| Compound | Space group | Method | Calculated density [g/cm³] | Average distance from each atom to its closest neighbor [angstrom] | Unit-cell edge length a [angstrom] | Average nearest-neighbor distance at the 8-coordinate Ni site [angstrom] | lab value |
|---|---|---|---|---|---|---|---|
| FeNi | No. 221 | DFT-PBEsol | 8.625 | 2.428 | 2.804 | 2.428 | FeNi (tetrataenite, P4/mmm): density = 8.275 g/cm³ (calculated from cell) |